First-principles data

ZrAlC2 (P4/mmm); PBEsol; volume 11.5 Å³/atom